With PET-OMat-S (machine-learned potential), we obtain for the neutral S self-interstitial in Rb4VS4 (#215) (36-atom simulation cell, with respect to the elemental phases) a ΔE_f of 0.2 eV.
With HSE06 hybrid DFT, we obtain for a freestanding sheet of WSeTe a calculated largest gap near E_F of 1.839 eV and a calculated HOMO-LUMO energy gap ΔE_HL of 1.839 eV.
With r2SCAN meta-GGA, we obtain for a (0001) film of Li3Bi (about 8 Å thick) an electron affinity χ of 1.8 eV.
Calculations on CdPb2Cl6 (#162) with DFT (PBEsol) (remark: doubtful) yield a static dielectric constant ε_0 of 16.
With HSEsol, we obtain for a sheet of SnSb2Te4 (R-3m) (1 layer) an electron affinity χ of 4.4 eV.
With rVV10, we obtain for germanium diiodide (#166) a Voigt–Reuss–Hill shear modulus of 8.83 GPa, a VRH Young's modulus of 22.96 GPa, an elastic constant C11 of 38.23 GPa, an elastic constant C12 of 13.43 GPa, an elastic constant C13 of 10.72 GPa and an elastic constant C33 of 28.51 GPa.
Calculations on a neutral vacant O site in germania (#96) (24-atom simulation cell, O-rich chemical potentials) with MACE-MPA-0 (machine-learned potential) yield a ΔE_f of 3.6 eV.
With rSCAN, we obtain for rutile titania (#136) (remark: doubtful: it includes the strain energy of another functional's geometry) a formation energy per atom of -3.4 eV/atom. Experiment gives TiO2 (P42/mnm) a formation enthalpy of -945 kJ/mol (rutile, 298.15 K).
With DFT-LDA, we obtain for AgAu4In5 (Pm) a volume per atom of 20 Å3/atom.
Calculations on the (10-10) cobalt aluminide surface (#166) (5.4 Å thick film) with DFT (PBEsol) yield a N(E) within ~0.2 eV of E_F of 0.915 states/eV per atom, an electron spin polarization in an energy window around E_F of -27.68 % and a highest spin moment of any atom of 1.328 μB.
Calculations on PdSeS (Pca21) with PET-OMAD-S (machine-learned potential) yield a bulk modulus K of 38 GPa.
With DFT (PBE), we obtain for a neutral N interstitial defect in ZnAg3 (#65) (32-atom simulation cell, Zn-rich chemical potentials) a ΔE_f of 2.2 eV.
With DFT (PBEsol), we obtain for P at the O position in Ge2N2O (#8) (1-in-6 replacement) a lattice parameter a of 5.775 Å, a lattice parameter b of 9.614 Å, a c-axis length of 5.119 Å, a doped-site bond distance d_avg, averaged over the 2 nearest neighbours of 2.281 Å and a relative change in volume per atom of 1.736 %.
With DFT (PBEsol), we obtain for the (100) alpha-zirconium monosilicide surface (3.5 Å thick film) a WF of 2.6 eV.
With HSE06@PBE, we obtain for the (11-20) surface of ZrSiC2 (P63mc) (8.2 Å film) a calculated E_gap of 1.7 eV.
Calculations on O substituting for F in CaF2 (I4/mmm) (under -2% of biaxial strain in the (001) plane, 25% O) with SCAN yield a total spin moment per cell of 1 μB and a highest spin moment of any atom of 0.728 μB.